{"formula": "cubic germanium(II) sulfide (GeS)", "sg": "No. 225", "case": "same cell size and shape as GeSe", "xc": "rev-vdW-DF2", "bulk modulus [GPa]": 38, "measured": "unstrained GeS (alpha-SnS type, Pnma): bulk modulus 40.7 GPa"}